| crystal | space group | case | functional | remark | result |
|---|---|---|---|---|---|
| Si (silicon) | - | (S_Si–V_Si) defect complex, total spin moment of 1 μB in the +1 charge state and 0 μB in the 0 charge state | HSE06 hybrid DFT | the spin is unsure; other motions may carry the capture; the carrier moves to other atoms on the way, and a lower barrier may exist; such barriers missed their lab check, and real ones can be far lower | Marcus barrier for hole capture in charge state 0 0.07 eV |
| monoclinic hafnia | P21/c | point defect Ta_Hf, total spin moment of 1 μB in the 0 charge state and 2 μB in the -1 charge state | r2SCAN meta-GGA | from an extrapolated curve; such barriers missed their lab check, and real ones can be far lower | Marcus barrier height for electron trapping at the defect with charge 0 0.07 eV |